| Crystal | System | Method | Remark | Initial-state N 1s binding-energy shift (relative to the mean line inside the Al0.25Ga0.75N) [eV] |
|---|---|---|---|---|
| Si3N4 on the polar faces of Al0.25Ga0.75N | model's only N atom bonded to two Ga and one Al in the Al0.25Ga0.75N in a stack | PBEsol on HSE06 geometries | atoms' shifts narrowly missed their lab check; one small model of the interface | -1.18 |